First-principles data

We ran ωB97M-V//ωB97X-D3(BJ) on gaseous RhCp(C2H4)⁻ (anion of: (cyclopentadienyl)(ethylene)rhodium) and found that its ground-state spin multiplicity is 2.
We ran ωB97M-V/SMD//B3LYP-D4 with 12 explicit outer waters plus a DLPNO-CCSD(T) correction found without them on the aqueous equilibrium [MoO2(OH)2(H2O)] + C4H6O5 ⇌ [MoO2(C4H4O5)(H2O)2] + H2O (ligand, in any protonation state: L-malate) (remark: not checked against measurements, and ωB97M-V/SMD's mean absolute error on binding constants is 1.8 log units) and found that its log10 of the equilibrium constant at 25 °C is 6.0.
When Bi on As's site in zinc-blende GaAs [F-43m] (in the growth that favours it most, with chemical potentials relative to the elements of 0 eV for Bi and -0.85 eV for As) is calculated with r2SCAN with HSE06 band edges (remark: the defect may not keep this charge in a larger cell; not checked against measurements), the formation energy with Fermi level at valence band top (charge +2) is 0.83 eV and the formation energy with Fermi level at valence band top (charge +1) is 0.57 eV.
We ran ωB97X-D3(BJ) on gaseous (SiF3)2O⁻ (doublet, anion of: hexafluorodisiloxane) (remark: the ion is at best metastable) and found that its zero-point energy is 0.607 eV.
We ran PBE0-D3(BJ)//ωB97X-D3(BJ) on the gas-phase dissociation Ta(iPr)Cl4 → Ta(iPr)Cl3 + Cl (remark: not checked against measurements) and found that its bond dissociation energy at 0 K is 3.84 eV.
We ran r2SCAN+rVV10 on AlMe2Cl adsorbed on bare Pd(111) (coverage 0.95 per nm², intact) (remark: partly dissociated, with a bond stretched by over 18%) and found that its deformation energy of the surface is 0.10 eV, its deformation energy of the adsorbate is 2.36 eV, its interaction energy of the deformed adsorbate and surface is -4.71 eV and its nonlocal dispersion term of the adsorption energy is -0.55 eV.
When a 6-atom Ru cluster on W(110) (lowest form found, unreacted with the surface) is calculated with PBEsol (remark: the same calculation in r2SCAN+rVV10 missed its lab check), the binding energy per atom against isolated adatoms (positive if bound) is 0.08 eV, the energy to detach one atom as an isolated adatom is 0.05 eV, the energy per atom relative to the bulk metal is 0.15 eV, the binding energy per atom against free atoms (positive if bound) is 7.61 eV, the energy to split into adsorbed clusters of 4 and 2 atoms is 0.21 eV and the energy to split into adsorbed clusters of 3 and 3 atoms is 0.18 eV.
When aluminum is calculated with RPBE (remark: not checked against measurements), the electron-phonon coupling constant λ is 0.443, the transport electron-phonon coupling constant λ_tr is 0.362 and the logarithmic average phonon energy ω_log is 23.8 meV. Measurements on it find an electron–phonon coupling constant of 0.4 (approximate).